DFT results

[RPBE on r2SCAN geometries] zirconium [P6_3/mmc, #194], Cr solute (remark: the same calculation in r2SCAN missed its lab check on differences between solutes): activation energy for vacancy-mediated diffusion at equilibrium, referenced to the most stable site = 2.79 eV
[r2SCAN] wolfram [Pm-3n, #223], Ni solute (remark: this method missed its lab check on differences between solutes): activation energy for vacancy-mediated diffusion at equilibrium, referenced to the most stable site = 6.68 eV
[optB86b-vdW on r2SCAN geometries] hafnium metal [P6_3/mmc, #194], Sc solute (remark: the same calculation in r2SCAN missed its lab check on differences between solutes): activation energy for vacancy-mediated diffusion at equilibrium, referenced to the most stable site = 3.28 eV
[RPBE on r2SCAN geometries] rhenium [P6_3/mmc, #194], Y solute (remark: the same calculation in r2SCAN missed its lab check on differences between solutes; may not be converged with the cell's size; this route is in doubt): activation energy for vacancy-mediated diffusion at equilibrium, referenced to the most stable site = 3.83 eV